{"formula": "amorphous phase of In-Ga-Zn-O with 2:1:2 cation stoichiometry", "case": "O atom (neighbours Ga at 1.90 Å (which has 3 O), In at 2.19 Å (6 O), In at 2.20 Å (6 O), Zn at 2.42 Å (6 O); 3.03 Å from the defect) at an O vacancy (charge +1; the missing O was bonded to 3 In and 1 Ga; nearest metals Ga at 1.8 Å, In at 2.4 Å, In at 2.4 Å, In at 2.5 Å and Ga at 3.6 Å)", "xc": "HSE06 on r²SCAN geometries", "remark": "not checked against measurements; a learned potential made the glass; this form is never the stable one in HSE06", "¹⁷O isotropic hyperfine coupling constant [MHz]": -34.5, "principal ¹⁷O HFCC (smallest in magnitude) [MHz]": -24.8, "principal ¹⁷O hyperfine coupling constant of intermediate magnitude [MHz]": -25.1, "largest-magnitude ¹⁷O A-tensor principal component [MHz]": -53.7}
{"formula": "a-Ga2O3", "case": "O atom (neighbours Ga at 1.91 Å (which has 4 O), Ga at 1.96 Å (4 O), Ga at 1.99 Å (4 O); 2.26 Å from the defect) at an O vacancy holding one H (charge 0; as H on metal; the missing O was bonded to 3 Ga; nearest metals Ga at 1.8 Å, Ga at 2.0 Å, Ga at 2.6 Å, Ga at 2.7 Å and Ga at 3.0 Å)", "xc": "LAK on r²SCAN geometries", "remark": "not checked against measurements; a learned potential made the glass; it may ionize in a larger cell; this form is never the stable one in HSE06", "¹⁷O isotropic hyperfine coupling constant [MHz]": -199, "principal ¹⁷O HFCC (smallest in magnitude) [MHz]": -187, "principal ¹⁷O hyperfine coupling constant of intermediate magnitude [MHz]": -187, "largest-magnitude ¹⁷O A-tensor principal component [MHz]": -222}
{"formula": "amorphous InGaZnO4 cooled from the melt at 270 K/ps", "case": "O atom (neighbours Ga at 1.86 Å (which has 4 O), Zn at 1.92 Å (4 O), In at 2.22 Å (4 O); 2.57 Å from the defect) at an O vacancy holding one H (charge 0; as H on metal; the missing O was bonded to 2 In and 2 Zn; nearest metals Zn at 1.7 Å, Zn at 1.7 Å, In at 2.7 Å, Ga at 3.0 Å and In at 3.2 Å)", "xc": "LAK on r²SCAN geometries", "remark": "not checked against measurements; a learned potential made the glass; the structure isn't a minimum in HSE06; it may ionize in a larger cell; this form is never the stable one in HSE06", "¹⁷O isotropic hyperfine coupling constant [MHz]": -59.5, "principal ¹⁷O HFCC (smallest in magnitude) [MHz]": -47.0, "principal ¹⁷O hyperfine coupling constant of intermediate magnitude [MHz]": -47.3, "largest-magnitude ¹⁷O A-tensor principal component [MHz]": -84.2}
{"formula": "a-GaZnO (Ga:Zn = 1:2)", "case": "O atom (neighbours Ga at 1.86 Å (which has 4 O), Zn at 1.92 Å (4 O), Zn at 2.15 Å (4 O), Zn at 2.27 Å (4 O); 2.61 Å from the defect) at an O vacancy (charge +1; the missing O was bonded to 4 Zn; nearest metals Zn at 1.7 Å, Zn at 2.1 Å, Zn at 2.1 Å, Zn at 2.6 Å and Zn at 3.2 Å)", "xc": "r²SCAN", "remark": "not checked against measurements; a learned potential made the glass; this form is never the stable one in HSE06", "¹⁷O isotropic hyperfine coupling constant [MHz]": -92.0, "principal ¹⁷O HFCC (smallest in magnitude) [MHz]": -85.0, "principal ¹⁷O hyperfine coupling constant of intermediate magnitude [MHz]": -85.0, "largest-magnitude ¹⁷O A-tensor principal component [MHz]": -106}
{"formula": "amorphous phase of In-Ga-Zn-O with 1:3:6 cation stoichiometry", "case": "O atom (neighbours Ga at 1.79 Å (which has 3 O), Zn at 1.91 Å (4 O), Zn at 1.94 Å (4 O); 3.23 Å from the defect) at an O vacancy (charge +1; the missing O was bonded to 1 Ga and 2 Zn; nearest metals Ga at 1.6 Å, Zn at 1.7 Å, Zn at 2.6 Å, Ga at 3.0 Å and Zn at 3.7 Å)", "xc": "HSE06 on r²SCAN geometries", "remark": "not checked against measurements; a learned potential made the glass; this form is never the stable one in HSE06", "¹⁷O isotropic hyperfine coupling constant [MHz]": -19.3, "principal ¹⁷O HFCC (smallest in magnitude) [MHz]": -6.5, "principal ¹⁷O hyperfine coupling constant of intermediate magnitude [MHz]": -7.0, "largest-magnitude ¹⁷O A-tensor principal component [MHz]": -44.6}
{"formula": "amorphous phase of In-Ga-Zn-O with 10:1:1 cation stoichiometry", "case": "O atom (neighbours In at 2.14 Å (which has 6 O), Zn at 2.15 Å (5 O), In at 2.17 Å (6 O), In at 2.18 Å (4 O); 2.97 Å from the defect) at an O vacancy holding one H (charge 0; as H on metal; the missing O was bonded to 4 In; nearest metals In at 1.9 Å, In at 2.3 Å, Zn at 2.6 Å, In at 2.8 Å and In at 2.9 Å)", "xc": "HSE06 on r²SCAN geometries", "remark": "not checked against measurements; a learned potential made the glass; it may ionize in a larger cell; this form is never the stable one in HSE06", "¹⁷O isotropic hyperfine coupling constant [MHz]": -45.1, "principal ¹⁷O HFCC (smallest in magnitude) [MHz]": -33.3, "principal ¹⁷O hyperfine coupling constant of intermediate magnitude [MHz]": -33.5, "largest-magnitude ¹⁷O A-tensor principal component [MHz]": -68.6}
{"formula": "a-InGaO (In:Ga = 3:1)", "case": "O atom (neighbours Ga at 1.89 Å (which has 3 O), In at 2.22 Å (5 O), In at 2.27 Å (6 O), In at 2.36 Å (5 O); 2.65 Å from the defect) at an O vacancy (charge +1; the missing O was bonded to 3 In and 1 Ga; nearest metals Ga at 1.8 Å, In at 2.3 Å, In at 2.4 Å, In at 3.2 Å and In at 3.7 Å)", "xc": "LAK on r²SCAN geometries", "remark": "not checked against measurements; a learned potential made the glass; it may ionize in a larger cell; this form is never the stable one in HSE06", "¹⁷O isotropic hyperfine coupling constant [MHz]": -87.0, "principal ¹⁷O HFCC (smallest in magnitude) [MHz]": -76.0, "principal ¹⁷O hyperfine coupling constant of intermediate magnitude [MHz]": -76.0, "largest-magnitude ¹⁷O A-tensor principal component [MHz]": -109}
{"formula": "amorphous phase of In-Ga-Zn-O with 2:1:1 cation stoichiometry", "case": "O atom (neighbours Ga at 1.85 Å (which has 3 O), Ga at 1.87 Å (4 O), In at 2.45 Å (5 O); 2.32 Å from the defect) at an O vacancy holding one H (charge 0; as H on metal; the missing O was bonded to 3 In and 1 Ga; nearest metals In at 1.8 Å, In at 2.4 Å, Ga at 2.5 Å, In at 3.5 Å and In at 3.6 Å)", "xc": "HSE06 on r²SCAN geometries", "remark": "not checked against measurements; a learned potential made the glass; this form is never the stable one in HSE06", "¹⁷O isotropic hyperfine coupling constant [MHz]": -31.0, "principal ¹⁷O HFCC (smallest in magnitude) [MHz]": -15.7, "principal ¹⁷O hyperfine coupling constant of intermediate magnitude [MHz]": -16.2, "largest-magnitude ¹⁷O A-tensor principal component [MHz]": -61.1}
{"formula": "amorphous phase of In-Ga-Zn-O with 3:1:1 cation stoichiometry", "case": "O atom (neighbours Zn at 1.95 Å (which has 4 O), In at 2.14 Å (5 O), In at 2.17 Å (5 O), In at 2.33 Å (6 O); 2.84 Å from the defect) at an O vacancy (charge +1; the missing O was bonded to 3 In and 1 Zn; nearest metals In at 2.1 Å, In at 2.3 Å, Zn at 2.6 Å, In at 2.7 Å and Zn at 2.9 Å)", "xc": "HSE06 on r²SCAN geometries", "remark": "not checked against measurements; a learned potential made the glass; it may ionize in a larger cell; this form is never the stable one in HSE06", "¹⁷O isotropic hyperfine coupling constant [MHz]": -126, "principal ¹⁷O HFCC (smallest in magnitude) [MHz]": -117, "principal ¹⁷O hyperfine coupling constant of intermediate magnitude [MHz]": -118, "largest-magnitude ¹⁷O A-tensor principal component [MHz]": -144}
{"formula": "a-InZnO (In:Zn = 1:3)", "case": "O atom (neighbours Zn at 1.97 Å (which has 4 O), Zn at 1.99 Å (4 O), Zn at 2.00 Å (4 O), Zn at 2.17 Å (5 O); 2.41 Å from the defect) at interstitial H (charge 0; as H on metal; nearest metals Zn at 1.8 Å, Zn at 1.8 Å, Zn at 2.4 Å, Zn at 3.0 Å and Zn at 3.1 Å)", "xc": "LAK on r²SCAN geometries", "remark": "a learned potential made the glass; the structure isn't a minimum in HSE06; this form is never the stable one in HSE06", "¹⁷O isotropic hyperfine coupling constant [MHz]": -36.8, "principal ¹⁷O HFCC (smallest in magnitude) [MHz]": -8.5, "principal ¹⁷O hyperfine coupling constant of intermediate magnitude [MHz]": -8.8, "largest-magnitude ¹⁷O A-tensor principal component [MHz]": -93.1}
{"formula": "amorphous Ga-Zn oxide (Ga:Zn = 2:1)", "case": "O atom (neighbours Ga at 1.83 Å (which has 4 O), Ga at 1.84 Å (3 O), Zn at 2.07 Å (5 O); 3.01 Å from the defect) at an O vacancy (charge +1; the missing O was bonded to 3 Ga; nearest metals Ga at 1.8 Å, Ga at 1.8 Å, Ga at 2.6 Å, Ga at 3.5 Å and Ga at 3.5 Å)", "xc": "LAK on r²SCAN geometries", "remark": "not checked against measurements; a learned potential made the glass; this form is never the stable one in HSE06", "¹⁷O isotropic hyperfine coupling constant [MHz]": -54.3, "principal ¹⁷O HFCC (smallest in magnitude) [MHz]": -42.9, "principal ¹⁷O hyperfine coupling constant of intermediate magnitude [MHz]": -43.3, "largest-magnitude ¹⁷O A-tensor principal component [MHz]": -76.8}
{"formula": "amorphous phase of In-Ga-Zn-O with 3:1:2 cation stoichiometry", "case": "O atom (neighbours Zn at 1.96 Å (which has 5 O), In at 2.19 Å (5 O), In at 2.22 Å (6 O), In at 2.41 Å (5 O); 2.69 Å from the defect) at interstitial H (charge 0; as H on metal; nearest metals In at 2.4 Å, Zn at 2.7 Å, Zn at 2.8 Å, Zn at 3.0 Å and In at 3.1 Å)", "xc": "HSE06 on r²SCAN geometries", "remark": "a learned potential made the glass; the structure isn't a minimum in HSE06; this form is never the stable one in HSE06", "¹⁷O isotropic hyperfine coupling constant [MHz]": -6.9, "principal ¹⁷O HFCC (smallest in magnitude) [MHz]": 1.7, "principal ¹⁷O hyperfine coupling constant of intermediate magnitude [MHz]": 2.0, "largest-magnitude ¹⁷O A-tensor principal component [MHz]": -24.5}
{"formula": "a-GaZnO (Ga:Zn = 1:5)", "case": "O atom (neighbours Zn at 1.96 Å (which has 4 O), Zn at 1.98 Å (4 O), Zn at 1.98 Å (4 O), Zn at 2.07 Å (4 O); 2.46 Å from the defect) with the most spin in its sphere at interstitial H (charge 0; as H on metal; nearest metals Zn at 1.7 Å, Zn at 1.8 Å, Zn at 3.1 Å, Zn at 3.3 Å and Ga at 3.3 Å)", "xc": "LAK on r²SCAN geometries", "remark": "a learned potential made the glass; the structure isn't a minimum in HSE06; this form is never the stable one in HSE06", "¹⁷O isotropic hyperfine coupling constant [MHz]": -32.0, "principal ¹⁷O HFCC (smallest in magnitude) [MHz]": -5.0, "principal ¹⁷O hyperfine coupling constant of intermediate magnitude [MHz]": -5.0, "largest-magnitude ¹⁷O A-tensor principal component [MHz]": -85.0}
{"formula": "a-GaZnO (Ga:Zn = 5:1)", "case": "O atom (neighbours Ga at 1.96 Å (which has 4 O), Ga at 1.96 Å (5 O), Ga at 2.01 Å (5 O), Ga at 2.12 Å (4 O); 2.38 Å from the defect) at an O vacancy (charge +1; the missing O was bonded to 2 Ga and 1 Zn; nearest metals Ga at 1.6 Å, Ga at 1.7 Å, Zn at 2.2 Å, Ga at 2.9 Å and Ga at 3.2 Å)", "xc": "HSE06 on r²SCAN geometries", "remark": "not checked against measurements; a learned potential made the glass; this form is never the stable one in HSE06", "¹⁷O isotropic hyperfine coupling constant [MHz]": -158, "principal ¹⁷O HFCC (smallest in magnitude) [MHz]": -135, "principal ¹⁷O hyperfine coupling constant of intermediate magnitude [MHz]": -136, "largest-magnitude ¹⁷O A-tensor principal component [MHz]": -202}
{"formula": "a-InZnO (In:Zn = 2:1)", "case": "O atom (neighbours Zn at 2.00 Å (which has 4 O), In at 2.08 Å (4 O), In at 2.17 Å (5 O), In at 2.31 Å (6 O); 2.79 Å from the defect) at an O vacancy (charge +1; the missing O was bonded to 3 In; nearest metals In at 1.9 Å, In at 2.1 Å, In at 2.2 Å, Zn at 3.5 Å and Zn at 3.6 Å)", "xc": "LAK on r²SCAN geometries", "remark": "not checked against measurements; a learned potential made the glass; the structure isn't a minimum in HSE06; it may ionize in a larger cell; this form is never the stable one in HSE06", "¹⁷O isotropic hyperfine coupling constant [MHz]": -53.6, "principal ¹⁷O HFCC (smallest in magnitude) [MHz]": -44.1, "principal ¹⁷O hyperfine coupling constant of intermediate magnitude [MHz]": -44.3, "largest-magnitude ¹⁷O A-tensor principal component [MHz]": -72.2}
{"formula": "a-InGaO (In:Ga = 2:1)", "case": "O atom (neighbours Ga at 1.86 Å (which has 4 O), In at 2.14 Å (5 O), In at 2.24 Å (7 O), In at 2.26 Å (4 O); 2.97 Å from the defect) at an O vacancy (charge +1; the missing O was bonded to 2 In and 1 Ga; nearest metals In at 1.8 Å, In at 2.1 Å, Ga at 2.6 Å, Ga at 3.2 Å and Ga at 3.4 Å)", "xc": "HSE06 on r²SCAN geometries", "remark": "not checked against measurements; a learned potential made the glass; this form is never the stable one in HSE06", "¹⁷O isotropic hyperfine coupling constant [MHz]": -44.9, "principal ¹⁷O HFCC (smallest in magnitude) [MHz]": -37.4, "principal ¹⁷O hyperfine coupling constant of intermediate magnitude [MHz]": -37.6, "largest-magnitude ¹⁷O A-tensor principal component [MHz]": -59.6}